Simulation summary

Within DFT (r2SCAN), Hg$_6$S$_6$TiV$_2$ [R-3] is found to have a mean atomic volume of 22.2 Å³ per atom.